Simulation summary

Within GW (G₀W₀@r²SCAN), TiVO4 in C2/m, no. 12 is found to have a calculated direct band gap of 1.66 eV, a calculated energy gap including spin-orbit interaction of 1.57 eV, a separation of the spin-resolved valence band edges Ev↑ and Ev↓ of 2.90 eV, a separation of the spin-resolved conduction band edges Ec↑ and Ec↓ of 0.17 eV, a spectral weight of the quasiparticle peak at the VBM of 0.67 and a Z_CBM of 0.69.

Within r²SCAN+rVV10, Fr2SnI6 in Fm-3m, no. 225 is found to have a calculated direct band gap of 0.32 eV, a calculated energy gap including spin-orbit interaction of 0.23 eV and a calculated min. direct gap (incl. SOC) of 0.23 eV.

Rb2PaSb2S6 in C2/m, no. 12 was studied in DFT-HSE06, where its calculated direct band gap equals 2.07 eV.

Within DFT-HSE06, Sm3WO6(BO3) in P6_3, no. 173 (remark: 4f levels left out) is found to have a calculated direct band gap of 4.94 eV, a calculated energy gap including spin-orbit interaction of 4.83 eV and a calculated min. direct gap (incl. SOC) of 4.87 eV.

Within DFT-r2SCAN, SrTeO3 in Pnma, no. 62 is found to have a calculated direct band gap of 3.98 eV and a calculated energy gap including spin-orbit interaction of 3.90 eV.

Within DFT-HSE06, ZrMo2O8 in P-3m1, no. 164 is found to have a calculated direct band gap of 4.69 eV and a calculated energy gap including spin-orbit interaction of 4.59 eV.

Within DFT-r2SCAN, Eu(BH4)3 in Fm-3c, no. 226 is found to have a calculated direct band gap of 0.55 eV.

Tl2MnHf2Se6 in C2/m was studied in DFT-HSE06, where its calculated direct band gap equals 1.55 eV and its calculated energy gap including spin-orbit interaction equals 1.43 eV.

LiZr2(PO4)3 in P21/c was studied in DFT-r2SCAN, where its calculated direct band gap equals 5.07 eV.

SrGeSeO6 in P-31c was studied in DFT-r2SCAN, where its calculated direct band gap equals 3.70 eV.

KHSe3 in P-1 was studied in DFT-HSE06, where its calculated direct band gap equals 1.99 eV and its calculated energy gap including spin-orbit interaction equals 1.81 eV.

LiUBr6 in C2, no. 5 was studied in DFT-HSE06, where its calculated direct band gap equals 2.72 eV.

Within DFT-HSE06, Ca3EuBr8 in R-3m is found to have a calculated direct band gap of 3.12 eV.

Sn2OClF in Cmme was studied in DFT-HSE06, where its calculated direct band gap equals 2.71 eV, its calculated energy gap including spin-orbit interaction equals 2.67 eV and its calculated min. direct gap (incl. SOC) equals 2.70 eV.

Within DFT-HSE06, ordered W0.5Mo0.5Se1.5S0.5 in P3m1, no. 156 is found to have a calculated direct band gap of 1.10 eV, a calculated energy gap including spin-orbit interaction of 0.79 eV and a calculated min. direct gap (incl. SOC) of 0.79 eV.

Within DFT-HSE06, K2MnSi4O10 in P-1, no. 2 is found to have a calculated direct band gap of 4.16 eV.